[r2SCAN] wurtzite Al0.75Sc0.25N doped with 16.7% La on the cation sites, (0001) film at +2% biaxial strain, one quasi-random Al28Sc12La8N48 cell (remark: the same calculation in r2SCAN+rVV10 missed its lab check): squared thickness-mode coupling factor k_t² = 17.4 %